Simulation summary

formula	space group	case	method	result
Sn2SiF8	C2/m	holes	HSE06+SOC	Seebeck coefficient α for a doping density of 1e+18/cm³ at 600 K 783 μV K⁻¹; Seebeck coefficient α for a doping density of 1e+19/cm³ at 600 K 584 μV K⁻¹; Seebeck coefficient α for a doping density of 1e+20/cm³ at 600 K 386 μV K⁻¹; Seebeck coefficient α for a doping density of 1e+21/cm³ at 600 K 186 μV K⁻¹
Ca3SnTe4	P4/mmm	holes	HSE06+SOC	Seebeck coefficient α for a doping density of 1e+18/cm³ at 600 K 455 μV K⁻¹; Seebeck coefficient α for a doping density of 1e+19/cm³ at 600 K 258 μV K⁻¹; Seebeck coefficient α for a doping density of 1e+20/cm³ at 600 K 81 μV K⁻¹